Formula	Symmetry	System	Method	Remark	Result
C54 TiSi2(001) / 4 atomic planes of W2N (fcc metal with ordered N in half of its octahedral holes)(001) / C54 TiSi2(001) junction	-	bottom to top, 7:8:7 surface-cell matching, strain up to 2.5%, close-packed rows rotated by 14° then 14° from one crystal to the next, a < b < c	GGA-PBEsol	the same calculation in r2SCAN missed its lab check; an idealized interface; a layer is distorted or partly rebuilt	work of adhesion between the W2N and the upper TiSi2 3.79 J m-2
Si3H8 adsorbed on Si-terminated TaSi2(10-12) precovered with 6.5 I per nm²	-	surface cell area 1.53 nm²	r2SCAN+rVV10//rev-vdW-DF2	the same calculation in rev-vdW-DF2 missed its lab check on clean surfaces; the surface itself rearranges; an adsorbed state may be short-lived; it may split as it lands; the search may have missed a lower arrangement of the layer; it binds differently on the clean surface	ΔΔE_ads vs. clean surface (positive = weaker binding) 0.72 eV
tetragonal tantalum trialuminide (Al3Ta)	I4/mmm, no. 139	Al-rich by 0.2 at.%, D0_22 phase	RPBE + transition-state theory with r2SCAN vibrations	the same calculation in r2SCAN missed its lab check on diffusion in compounds; a lower path may exist	Arrhenius activation energy of the basal-plane mass-transport diffusion coefficient of Ta (not the tracer coefficient) at 300 °C 3.93 eV; log10 of the mass-transport (not tracer) diffusion coefficient of Ta in cm²/s at 100 °C in the basal plane -54.2; log10 of the mass-transport (not tracer) diffusion coefficient of Ta in cm²/s at 300 °C in the basal plane -35.7; log10 of the mass-transport (not tracer) diffusion coefficient of Ta in cm²/s at 400 °C in the basal plane -30.6
wurtzite GaN	P63mc	Ir on Ga's site, net spin 1 μB at charge +1 and 2 μB at charge 0	HSE06 hybrid DFT	-	configuration-coordinate difference ΔQ between the q = +1 and q = 0 equilibrium geometries 1.63 amu^½ Å; maximum atomic displacement between charge states +1 and 0 0.15 Å